Crystal  Symmetry  Case  Method  Result
intermetallic Co4Ni5(301) surface  I4/mmm, No. 139  -  RPBE  hydrogen adsorption energy calculated with the RPBE functional -0.39 eV; ΔE_OH* (RPBE) -0.07 eV; E_ads(H) − E_ads(OH) (RPBE) -0.32 eV
Mg6GaGe2  P-62m  (11-21) surface  RPBE  hydrogen adsorption energy calculated with the RPBE functional -0.26 eV